Compound, Case, Method, Remark, Atoms-in-molecules (AIM) charge on the La undergoing attack [e], Bader charge of the leaving oxygen [e], q_Bader(attacking H of the molecule) [e], AIM charge on the hydrogen atom being transferred [e]
amorphous La2O3, "reaction La-O + H2 → La-H + H-O of one molecule with one La-O bond, at one 2.41 Å bond picked as typical, with the attacked La bonded to 7 O, and the leaving O to 3 La at angles of 104° and 122° to the bond, with the molecule beside it, before it reacts", r²SCAN+rVV10, a learned potential made the glass; other bonds change too, 2.10, -1.37, 0.06, -0.10
a-La₂Si₂O₇, "reaction La-O + H2 → La-H + H-O of one molecule with one La-O bond, at one 2.36 Å bond picked for a low transition state and for a low product, with the attacked La bonded to 7 O, and the leaving O to 3 La at angles of 109° and 110° to the bond, at the transition state", r²SCAN+rVV10, a learned potential made the glass; the attacked bond doesn't fully break, 2.18, -1.29, -0.45, 0.35